{"compound": "SrHfIr2Al", "space_group": "I-4m2, #119", "system": "Zr(Hf), 1 of 5 replaced", "method": "DFT (PBEsol)", "density of states within about 0.4 eV of the Fermi level [states/eV per atom]": 0.505}
{"compound": "TiPdCuIn", "space_group": "F-43m, #216", "system": "In(Cu)^×, simulation box of 32 atoms", "method": "HSE06 hybrid DFT", "density of states within about 0.4 eV of the Fermi level [states/eV per atom]": 0.288}
{"compound": "Th2Al2C3", "space_group": "Pnnm", "system": "Zr substituting for Th, 1 in 8", "method": "r2SCAN meta-GGA", "density of states within about 0.4 eV of the Fermi level [states/eV per atom]": 0.122}
{"compound": "Ca3Pt7Zn2", "space_group": "C2/m", "system": "neutral Zn vacancy, 36-atom cell", "method": "r2SCAN meta-GGA", "density of states within about 0.4 eV of the Fermi level [states/eV per atom]": 0.484}